Computed values

According to Tersoff (force field), wurtzite SiGe ((0001) plane strained biaxially by +3%) has a lowest optical phonon at the zone centre (negative if imaginary) of 118.5 cm⁻¹.